| crystal | space group | theory | result |
|---|---|---|---|
| Ru₅Nb₂Ge | Pbam, No. 55 | r²SCAN | average volume of niobium atoms by Bader partitioning 12.0 Å³; average volume of ruthenium atoms by Bader partitioning 15.8 Å³; average volume of germanium atoms by Bader partitioning 13.3 Å³ |
| RuCa₂F₈ | C2/m, No. 12 | r²SCAN | average volume of calcium atoms by Bader partitioning 11.4 Å³; average volume of ruthenium atoms by Bader partitioning 10.5 Å³; average volume of fluorine atoms by Bader partitioning 14.4 Å³ |
| K₅CsAt₆ | C2/m, No. 12 | r2SCAN+rVV10 | average volume of cesium atoms by Bader partitioning 40.9 Å³; average volume of potassium atoms by Bader partitioning 23.9 Å³; average volume of astatine atoms by Bader partitioning 69.9 Å³ |
| LaPd4In6 | I-42m | r²SCAN | average volume of lanthanum atoms by Bader partitioning 23.9 Å³; average volume of palladium atoms by Bader partitioning 21.1 Å³; average volume of indium atoms by Bader partitioning 22.8 Å³ |
| AlInSc₆ | P4/mmm, No. 123 | r²SCAN | average volume of scandium atoms by Bader partitioning 16.3 Å³; average volume of indium atoms by Bader partitioning 39.9 Å³; average volume of aluminum atoms by Bader partitioning 37.3 Å³ |
| CrP₂O₆ | C2/c, No. 15 | r2SCAN+U | average volume of chromium atoms by Bader partitioning 16.9 Å³; average volume of phosphorus atoms by Bader partitioning 2.9 Å³; average volume of oxygen atoms by Bader partitioning 17.4 Å³ |
| Pd₂Y₂Ge₃ | Cmcm, No. 63 | r²SCAN | average volume of yttrium atoms by Bader partitioning 15.7 Å³; average volume of palladium atoms by Bader partitioning 19.3 Å³; average volume of germanium atoms by Bader partitioning 21.3 Å³ |
| NiLaSi | P2₁3, No. 198 | r²SCAN | average volume of lanthanum atoms by Bader partitioning 22.6 Å³; average volume of nickel atoms by Bader partitioning 18.1 Å³; average volume of silicon atoms by Bader partitioning 19.6 Å³ |
| Rh₆MnSiAs₃ | P6̄m2, No. 187 | r²SCAN | average volume of manganese atoms by Bader partitioning 12.9 Å³; average volume of rhodium atoms by Bader partitioning 15.6 Å³; average volume of silicon atoms by Bader partitioning 9.6 Å³; average volume of arsenic atoms by Bader partitioning 15.2 Å³ |
| KLaSi(CN2)4 | P21212 | r²SCAN | average volume of potassium atoms by Bader partitioning 21.2 Å³; average volume of lanthanum atoms by Bader partitioning 18.8 Å³; average volume of silicon atoms by Bader partitioning 3.2 Å³; average volume of carbon atoms by Bader partitioning 7.1 Å³; average volume of nitrogen atoms by Bader partitioning 19.4 Å³ |
| IrIn₆Cl₁₀ | P1̄, No. 2 | r2SCAN+rVV10 | average volume of indium atoms by Bader partitioning 19.1 Å³; average volume of iridium atoms by Bader partitioning 26.2 Å³; average volume of chlorine atoms by Bader partitioning 31.4 Å³ |
| Ti₂Mn₂LaSr₃O₁₂ | R3̄m, No. 166 | r2SCAN+U | average volume of strontium atoms by Bader partitioning 15.4 Å³; average volume of lanthanum atoms by Bader partitioning 17.4 Å³; average volume of manganese atoms by Bader partitioning 6.8 Å³; average volume of titanium atoms by Bader partitioning 6.6 Å³; average volume of oxygen atoms by Bader partitioning 12.0 Å³ |
| NiTi₂As | P2₁/m, No. 11 | r²SCAN | average volume of titanium atoms by Bader partitioning 10.6 Å³; average volume of nickel atoms by Bader partitioning 17.1 Å³; average volume of arsenic atoms by Bader partitioning 21.0 Å³ |
| Al₂Cu₂PdIrZr₂ | P4̄m2, No. 115 | r²SCAN | average volume of zirconium atoms by Bader partitioning 12.9 Å³; average volume of iridium atoms by Bader partitioning 27.0 Å³; average volume of palladium atoms by Bader partitioning 22.8 Å³; average volume of copper atoms by Bader partitioning 15.5 Å³; average volume of aluminum atoms by Bader partitioning 9.4 Å³ |
| C₁₇H₁₃F₄NO | P1̄, No. 2 | r2SCAN+rVV10 | average volume of carbon atoms by Bader partitioning 9.2 Å³; average volume of hydrogen atoms by Bader partitioning 6.2 Å³; average volume of oxygen atoms by Bader partitioning 12.6 Å³; average volume of nitrogen atoms by Bader partitioning 14.3 Å³; average volume of fluorine atoms by Bader partitioning 15.3 Å³ |
| CaPd3Bi3 | C2/m | r²SCAN | average volume of calcium atoms by Bader partitioning 14.6 Å³; average volume of palladium atoms by Bader partitioning 21.2 Å³; average volume of bismuth atoms by Bader partitioning 28.7 Å³ |
| ZnCo₃YB | P6/mmm, No. 191 | r²SCAN | average volume of yttrium atoms by Bader partitioning 14.3 Å³; average volume of cobalt atoms by Bader partitioning 13.2 Å³; average volume of zinc atoms by Bader partitioning 14.1 Å³; average volume of boron atoms by Bader partitioning 8.2 Å³ |
| C6H8AgBrN2 | P21/c | r2SCAN+rVV10 | average volume of silver atoms by Bader partitioning 21.7 Å³; average volume of carbon atoms by Bader partitioning 9.8 Å³; average volume of nitrogen atoms by Bader partitioning 13.7 Å³; average volume of hydrogen atoms by Bader partitioning 5.6 Å³; average volume of bromine atoms by Bader partitioning 37.6 Å³ |
| URb₅F₉ | Cmc2₁, No. 36 | r2SCAN+U | average volume of rubidium atoms by Bader partitioning 25.2 Å³; average volume of uranium atoms by Bader partitioning 15.7 Å³; average volume of fluorine atoms by Bader partitioning 16.2 Å³ |
| TiZn₂ON₂ | Cmc2₁, No. 36 | r²SCAN | average volume of zinc atoms by Bader partitioning 11.0 Å³; average volume of titanium atoms by Bader partitioning 8.5 Å³; average volume of oxygen atoms by Bader partitioning 13.7 Å³; average volume of nitrogen atoms by Bader partitioning 14.2 Å³ |
| Sc₃Se₄O₁₂F | P6₃, No. 173 | r²SCAN | average volume of scandium atoms by Bader partitioning 8.5 Å³; average volume of selenium atoms by Bader partitioning 16.5 Å³; average volume of oxygen atoms by Bader partitioning 13.9 Å³; average volume of fluorine atoms by Bader partitioning 11.9 Å³ |
| AgMgSc | Pnma, No. 62 | r²SCAN | average volume of scandium atoms by Bader partitioning 14.0 Å³; average volume of magnesium atoms by Bader partitioning 7.7 Å³; average volume of silver atoms by Bader partitioning 40.5 Å³ |
| Pd₈Ge₂P | C2/m, No. 12 | r²SCAN | average volume of palladium atoms by Bader partitioning 15.7 Å³; average volume of germanium atoms by Bader partitioning 12.6 Å³; average volume of phosphorus atoms by Bader partitioning 12.5 Å³ |
| InYbTlTe₃ | Cmcm, No. 63 | r2SCAN+rVV10 | average volume of thallium atoms by Bader partitioning 31.8 Å³; average volume of ytterbium atoms by Bader partitioning 17.8 Å³; average volume of indium atoms by Bader partitioning 22.2 Å³; average volume of tellurium atoms by Bader partitioning 42.9 Å³ |